compound & system & theory & remark & ¹⁷O quadrupolar coupling constant C_Q [MHz] \\
\hline
low-density a-InGaZnO4 model with ρ = 5.53 g·cm⁻³ & O atom (bonded to 2 Ga and 1 Zn; 2.58 Å from the defect) at interstitial H (charge -1; as H on metal; nearest metals Zn at 1.7 Å, Zn at 1.9 Å, Zn at 2.1 Å, Ga at 2.7 Å and Zn at 2.7 Å) & LAK on r2SCAN geometries & such values missed their lab check; a learned potential made the glass; usually not the lowest form at this charge & 5.39 \\
amorphous In-Ga-Zn oxide (In:Ga:Zn = 3:1:2) & O atom (bonded to 3 In and 1 Zn at 1.93 to 2.30 Å), defect-free, quenched sample 1 & HSE06 on r2SCAN geometries & such values missed their lab check; a learned potential made the glass; the sign means little, as η is near 1 & 2.07 \\